DFT results

Crystal & System & Method & Remark & Length of the new N-H bond in the product [Å] \\
\hline
β-Si$_3$N$_4$(0001) surface with 6.0 NH$_2$ and 6.0 NH groups per nm² & etch step (*N)SiF3 + HF(g) + NH3(g) → *NH + NH3(g) + SiF4(g) (HF breaking the last Si-N back bond, with NH3 as the proton's relay; once the site has reacted with 2 HF; the site also has a dative bond), lateral cell area of 1.50 nm² & r²SCAN+rVV10 & the reference surface relaxed to a lower form & 1.01 \\